DFT results

an unsaturated bond on a Ge atom bonded to three other Ge atoms, close to the interface of GeO2 on Ge(001) (1.5 Å into the Ge from interface 2, total charge 0, reaction: Ge• + H2 → Ge-H + H) was studied in RPBE + transition-state theory with a kT/h prefactor (remark: one path at one site in one model; the released atom ends up bonded, not free; not checked against measurements), where its log10 of the zero-point-corrected forward rate per second (at 125 °C) equals -1.7 and its log10 of the zero-point-corrected forward rate per second (at 400 °C) equals 4.5.
Within r2SCAN+rVV10, the reaction 2 As (top layer) → As2(g) + a dimer vacancy (desorption of a group V dimer) at the two atoms of one dimer (bare As and bare As) on clean In0.5Ga0.5As(001) β2(2×4) (dimer of the uppermost layer, lateral cell area of 2.75 nm²) (remark: for the first to leave a perfect terrace; one random arrangement of the alloy) is found to have a zero-point correction to the reaction energy (to the separated products) of -0.04 eV.
Within transition-state theory on r2SCAN-D4//PBE0-D3(BJ), the gas-phase reaction WOCl4 + SiH4 → W(O)HCl3 + SiH3Cl (remark: not checked against measurements) is found to have a log10 of the rate per molecule in s⁻¹ under 100 Pa of the co-reactant (200 °C) of -6.3, a log10 of the rate per molecule in s⁻¹ under 100 Pa of the co-reactant (300 °C) of -4.7 and a log10 of the rate per molecule in s⁻¹ under 100 Pa of the co-reactant (400 °C) of -3.5.
Within transition-state theory on HSE06-D3(BJ)//r2SCAN+rVV10, GeH4 adsorbed on bare Si0.5Ge0.5(100) in the p(2×2) buckled-dimer reconstruction (1.22 nm² supercell) (remark: not checked against measurements; one random arrangement of the alloy) is found to have a Arrhenius activation energy of molecular desorption (250 °C) of 0.52 eV, a log10 of the rate constant of molecular desorption in s⁻¹ (150 °C) of 8.6, a log10 of the rate constant of molecular desorption in s⁻¹ (250 °C) of 9.8, a log10 of the rate constant of molecular desorption in s⁻¹ (350 °C) of 10.6 and a log10 of the rate constant of molecular desorption in s⁻¹ (450 °C) of 11.2.
Within ωB97M-V//ωB97X-D3(BJ), the gas-phase dissociation Zr(NCO)4⁻ → Zr(NCO)3⁻ + NCO (remark: not checked against measurements; a ground state's spin is unsure) is found to have a dissociation energy at 0 K of 5.32 eV.
Within LAK on r2SCAN geometries, an H atom (neighbours In at 1.80 Å (which has 4 O), In at 2.22 Å (5 O); nearest O at 2.63 and 2.67 Å) at an O vacancy holding one H (charge +1; as H on metal; the missing O was bonded to 2 In and 2 Zn; nearest metals In at 2.0 Å, Zn at 2.2 Å, In at 2.2 Å, Zn at 2.3 Å and Ga at 3.4 Å) in a-InGaZnO4 (low density, 5.24 g/cc) (remark: such values missed their lab check, which had only other elements; a learned potential made the glass) is found to have a quadrupole coupling C_Q of ²H of 0.049 MHz and a field-gradient asymmetry η of 0.27.
Si-N bond breaking by HF (aqueous, SiO_xN_y cluster model Si(OSiH3)3-NHSiH3) (3 extra explicit H2O, [etchant] = 1 M, associative pathway) was studied in LC-ωPBE-D3(BJ)/SMD//B3LYP-D4 (remark: this method missed its lab check), where its Gibbs energy of the product complex relative to the separated reactants (25 °C) equals -6.8 kJ/mol.
The reaction MoOF4 → MoOF3* + F* on bare W(110) (1.13 nm² cell) was studied in r2SCAN+rVV10 (remark: other bonds change too), where its Bader charge of the reacting W atom at the transition state equals 0.26 e, its Bader charge of the reacting Mo atom at the transition state equals 1.89 e and its Bader charge of the reacting F atom at the transition state equals -0.70 e.
the Σ83 (735)[11-2] symmetric tilt grain boundary in fluorite CoSi2 was studied in GGA-PBEsol (remark: not checked against measurements; may include another fault beside the boundary; a lower structure may exist; may depend on the cell's size), where its work of separation equals 3.06 J/m².
Within DD-RSH-CAM, tantalum in an interstitial position in AlSb (remark: a lower state may be missing; this method missed its lab check on levels) is found to have a zero phonon line (hole capture at charge 0) of 1.05 eV, a relaxation energy (hole capture at charge 0) of 0.13 eV, a mean phonon energy (hole capture at charge 0) of 32 meV, a lower bound on the Huang Rhys factor (hole capture at charge 0) of 4.2, a classical barrier to nonradiative capture (hole capture at charge 0) of 1.58 eV and an emission peak if radiative (hole capture at charge 0) of 0.92 eV.
Within rev-vdW-DF2//r2SCAN+rVV10, the reaction Ru(tmm)(CO)3 → Ru(tmm)(CO)2* + CO* (Ru(tmm)(CO)3 = tricarbonyl(trimethylenemethane)ruthenium) at a full inhibitor layer of (dimethylamino)trimethylsilane (bound by SiMe3(NMe2) → SiC5H14N* + ½ H2; 1.9 per nm²) on bare Ru(0001) (1.57 nm² cell) (remark: not checked against measurements; the inhibitors move aside, over an unknown barrier) is found to have a reaction energy (from the separated reactants to the adsorbed products) of -2.27 eV.
Within r2SCAN+rVV10, rock salt Al0.67Sc0.33N with Zn on 6.25% of the cation sites and compensating vacancies on 2.08% of the N sites (stress-free, one quasi-random Al29Sc16Zn3N47 cell) is found to have an effective coordination number of Al of 5.7, a mean bond length of Al of 2.063 Å, an effective coordination number of Sc of 5.8, a mean bond length of Sc of 2.165 Å, an effective coordination number of Zn of 5.1 and a mean bond length of Zn of 2.128 Å.
the gas-phase dissociative electron attachment e⁻ + MoCl5(SMe2) → MoCl5⁻ + Me2S was studied in B2GP-PLYP-D3(BJ)//ωB97X-D3(BJ) (remark: not checked against measurements), where its thermochemical threshold energy at 0 K equals -2.99 eV.
Within RPBE//rev-vdW-DF2, NiCp adsorbed on Al/Ni-terminated NiAl(110) precovered with 12.2 Al per nm² (surface cell area 1.64 nm²) (remark: the same calculation in rev-vdW-DF2 missed its lab check on clean surfaces; the clean surface's cell may differ in width; it binds differently on the clean surface) is found to have a change in adsorption energy from the clean surface (positive if weaker) of -0.50 eV.
Within r2SCAN+rVV10//rev-vdW-DF2, the elementary step CCCCC* + * → CCCC* + C* on Ir(211) (remark: not checked against measurements) is found to have a reaction energy (each species adsorbed separately) of -0.68 eV.
an interstitial O2 molecule in amorphous In-Ga oxide (In:Ga = 1:5) (at a site beside a void where it rests at charge 0 as a triplet O2 molecule, with O bonded to no metal, and O bonded to no metal) was studied in r²SCAN (remark: a learned potential made the glass; not checked against measurements, and a related check on crystals missed; one site in one model; includes a lasting rearrangement of the glass), where its transition level below conduction band (0/-2) equals 0.68 eV and its transition level below conduction band (-1/-2) equals 0.46 eV.